First-principles data

Formula	Space group	Case	Method	Surface energy [J/m2]
Cr2Se2S	C2/c	(021) surface	r2SCAN+rVV10	1.11